Computed values

## antipolar o-ZrO₂ (Pbca) with 1.56% anion-site C doping compensated by V_O on 1.56% of O sites, variable-cell relaxation to zero stress, Zr₃₂CO₆₂ supercell
HSE06 on r²SCAN+rVV10 geometries results
remark: not checked against measurements
highest occupied energy level vs. that of the polar Pca2_1 polymorph, aligned on the anions: 0.10 eV
ΔEC relative to the polar Pca21 phase (aligned at the anions): -0.24 eV

## monoclinic (P21/c) HfO2 with Tb on 12.5% of the cation sites and compensating vacancies on 3.12% of the O sites, stress-free, one quasi-random Hf28Tb4O62 cell
HSE06 on r²SCAN+rVV10 geometries results
remark: not checked against measurements; 4f levels left out
highest occupied energy level vs. that of the polar Pca2_1 polymorph, aligned on the anions: -0.01 eV
ΔEC relative to the polar Pca21 phase (aligned at the anions): -0.09 eV

## Ca/W co-doped tetragonal HfO₂ (P42/nmc) with 3.12% Ca and 3.12% W on the cation sites, σ = 0, single SQS configuration, Hf₃₀CaWO₆₄
HSE06 on r²SCAN+rVV10 geometries results
remark: not checked against measurements
highest occupied energy level vs. that of the polar Pca2_1 polymorph, aligned on the anions: -0.14 eV
ΔEC relative to the polar Pca21 phase (aligned at the anions): 0.18 eV

## tetragonal P42/nmc phase of ZrO₂ with Sc on 6.25% of the cation sublattice, 1.56% of O sites vacant for charge compensation and a further 3.12% vacant without compensation, σ = 0, single SQS configuration, Zr₃₀Sc₂O₆₁
HSE06 on r²SCAN+rVV10 geometries results
remark: not checked against measurements
highest occupied energy level vs. that of the polar Pca2_1 polymorph, aligned on the anions: 0.40 eV
ΔEC relative to the polar Pca21 phase (aligned at the anions): 0.37 eV